DFT results

* Be2 Cd1 S3 (Cmc21), (310)-oriented surface: r²SCAN surface energy 0.5 J/m2
* Be1 Cd2 Te4 Zn1 (I-4), (103)-oriented surface: GGA-PBEsol surface energy 0.5 J/m2
* Al2 S2 Te1 (I41md), (110)-oriented surface: r2SCAN+rVV10 surface energy 0.7 J/m2
* O2 Ta2 W3 Zr2 (I4/mmm), (107)-oriented surface: r2SCAN+rVV10 surface energy 2.9 J/m2